Computed values

Calculations on the 193Ir Mössbauer spectrum of Na2SnIr2S6 (space group No. 12) with r2SCAN yield a QS(Ir) of 1.05 mm/s, a V_zz(Ir) of 6.66 ×10²¹ V/m² and an electric field gradient asymmetry η at the iridium nucleus of 0.33.

Calculations on the 193Ir Mössbauer spectrum of Sc4IrGa3 (space group No. 123) with r2SCAN yield a QS(Ir) of -0.99 mm/s, a V_zz(Ir) of -6.41 ×10²¹ V/m² and an electric field gradient asymmetry η at the iridium nucleus of 0.00.

With r2SCAN, we obtain for the 193Ir Mössbauer spectrum of Nb14WIr (space group No. 65) a QS(Ir) of -0.71 mm/s, a V_zz(Ir) of -4.53 ×10²¹ V/m² and an electric field gradient asymmetry η at the iridium nucleus of 0.27.

Calculations on the 197Au Mössbauer spectrum of LaYAu2Ga2 (space group No. 164) with r2SCAN yield a QS(Au) of 3.14 mm/s, a V_zz(Au) of 29.6 ×10²¹ V/m² and an electric field gradient asymmetry η at the gold nucleus of 0.00.

Calculations on the 197Au Mössbauer spectrum of La3Au2Al7 (space group No. 166) with r2SCAN yield a QS(Au) of -1.65 mm/s, a V_zz(Au) of -15.6 ×10²¹ V/m² and an electric field gradient asymmetry η at the gold nucleus of 0.00.

With r2SCAN, we obtain for the 197Au Mössbauer spectrum of TaAgAu (space group No. 129) a QS(Au) of -0.92 mm/s, a V_zz(Au) of -8.72 ×10²¹ V/m² and an electric field gradient asymmetry η at the gold nucleus of 0.00.

Calculations on the 197Au Mössbauer spectrum of YRhCuAu (space group No. 47) with r2SCAN yield a QS(Au) of 1.91 mm/s, a V_zz(Au) of 17.0 ×10²¹ V/m² and an electric field gradient asymmetry η at the gold nucleus of 0.60.

Calculations on the 193Ir Mössbauer spectrum of Mn4Ir2GaSi (space group P-4m2) with r2SCAN yield a QS(Ir) of 1.00 mm/s, a V_zz(Ir) of 6.10 ×10²¹ V/m² and an electric field gradient asymmetry η at the iridium nucleus of 0.61.

With r2SCAN, we obtain for the 197Au Mössbauer spectrum of Ca6AuIn5 (space group No. 65) a QS(Au) of -0.61 mm/s, a V_zz(Au) of -5.56 ×10²¹ V/m² and an electric field gradient asymmetry η at the gold nucleus of 0.46.

Calculations on the 193Ir Mössbauer spectrum of Cr2IrB2 (space group No. 71) with r2SCAN yield a QS(Ir) of -2.86 mm/s, a V_zz(Ir) of -17.1 ×10²¹ V/m² and an electric field gradient asymmetry η at the iridium nucleus of 0.72.

With r2SCAN, we obtain for the 197Au Mössbauer spectrum of Ba2MgAu (space group No. 123) a QS(Au) of -0.77 mm/s, a V_zz(Au) of -7.26 ×10²¹ V/m² and an electric field gradient asymmetry η at the gold nucleus of 0.00.

Calculations on the 193Ir Mössbauer spectrum of Mg2Ir (space group No. 63) with r2SCAN yield a QS(Ir) of -2.95 mm/s, a V_zz(Ir) of -19.1 ×10²¹ V/m² and an electric field gradient asymmetry η at the iridium nucleus of 0.06.